{"compound": "ilmenite cadmium metastannate", "space_group": "No. 148", "system": "(11-20)-oriented surface, film thickness 11.0 Å", "method": "PBE0", "valence band maximum below the vacuum level [eV]": 8.17}